When orthorhombic RhCu6Au2 (space group No. 38) is calculated with r²SCAN, the local magnetic moment on Rh is 0.43 μB.